First-principles data

Ta$_{2}$NbRu (Fm$\bar{3}$m), neutral Nb vacancy (V$_\text{Nb}$), supercell size: 32 atoms by GGA-PBEsol => electronic DOS in a window of about ±0.4 eV centered on the Fermi energy 0.658 states/eV per atom
HfTa2Nb5N8 (P1), neutral N vacancy (site 2 of 8), 32-atom cell by HSE => electronic DOS in a window of about ±0.4 eV centered on the Fermi energy 0.196 states/eV per atom
MgFe$_{6}$P$_{4}$ (P$\bar{6}$m2) by SG4 (remark: doubtful: the average over energy may be far from the value at the Fermi level itself, and can even change the other way) => electronic DOS in a window of about ±0.4 eV centered on the Fermi energy 1.019 states/eV per atom
Mg2Rh5NiB2 (P4/mbm), neutral Mg-on-Ni antisite, 40-atom cell by r2SCAN+rVV10 => electronic DOS in a window of about ±0.4 eV centered on the Fermi energy 0.425 states/eV per atom, spin polarization P close to the Fermi level -16.24 %, total spin moment m$_{s}$ of the cell 3.596 μB, largest single-site spin moment (m$_{max}$) 0.963 μB
Y5Si3 (P63/mcm), K substituting for Y (15-fold site), 1 in 20 by r²SCAN => electronic DOS in a window of about ±0.4 eV centered on the Fermi energy 0.568 states/eV per atom
Ni$_{2}$CuAl$_{2}$ (R3m), neutral Al vacancy (V$_\text{Al}$) (next to 6 Al, 3 Cu and 3 Ni), supercell size: 35 atoms by r2SCAN+rVV10 => electronic DOS in a window of about ±0.4 eV centered on the Fermi energy 0.563 states/eV per atom
Mg$_{2}$Pt$_{9}$Ga (P4/mmm), neutral Pt vacancy (V$_\text{Pt}$) (site 4 of 4), supercell size: 24 atoms by r²SCAN => electronic DOS in a window of about ±0.4 eV centered on the Fermi energy 0.667 states/eV per atom
Pd4Ag (R-3m), neutral Pd vacancy (next to 12 Pd), 35-atom cell by r²SCAN => electronic DOS in a window of about ±0.4 eV centered on the Fermi energy 1.290 states/eV per atom
Ta$_{5}$Rh (P4/mmm), Sn-for-Ta substitution (Sn$_\text{Ta}$) (site 2 of 3), substituted fraction x = 1/20 by r²SCAN => electronic DOS in a window of about ±0.4 eV centered on the Fermi energy 0.757 states/eV per atom
Sr$_{7}$Au$_{3}$ (P6$_{3}$mc), Ba-for-Sr substitution (Ba$_\text{Sr}$) (site 1 of 3), Ba doping level: 3.57% by mBEEF => electronic DOS in a window of about ±0.4 eV centered on the Fermi energy 0.790 states/eV per atom
Ag$_{7}$Sn (Fm$\bar{3}$m), neutral C in an interstitial position (C$_\text{i}$), supercell size: 32 atoms by MS-PBEl => electronic DOS in a window of about ±0.4 eV centered on the Fermi energy 0.267 states/eV per atom
A15 niobium-three-tin (Pm$\bar{3}$n), Na-for-Sn substitution (Na$_\text{Sn}$), Na doping level: 12.5% by HSEsol => electronic DOS in a window of about ±0.4 eV centered on the Fermi energy 0.870 states/eV per atom
La$_{2}$Co$_{4}$Ge$_{3}$As (P4mm), neutral native As interstitial (As$_\text{i}$), supercell size: 30 atoms by DFT-LDA => electronic DOS in a window of about ±0.4 eV centered on the Fermi energy 0.726 states/eV per atom, spin polarization P close to the Fermi level -10.04 %, total spin moment m$_{s}$ of the cell 8.226 μB, largest single-site spin moment (m$_{max}$) 0.837 μB
dicalcium cuprate (Immm), F-for-O substitution (F$_\text{O}$) (next to 2 Cu), substituted fraction x = 1/15 by r²SCAN (remark: doubtful: the average over energy may be far from the value at the Fermi level itself, and can even change the other way) => electronic DOS in a window of about ±0.4 eV centered on the Fermi energy 0.152 states/eV per atom
Y$_{2}$IrNi$_{3}$As$_{4}$ (P$\bar{4}$m2) by DFT-LDA => electronic DOS in a window of about ±0.4 eV centered on the Fermi energy 0.497 states/eV per atom
RuPtAl$_{4}$ (R$\bar{3}$m) by mBEEF => electronic DOS in a window of about ±0.4 eV centered on the Fermi energy 0.432 states/eV per atom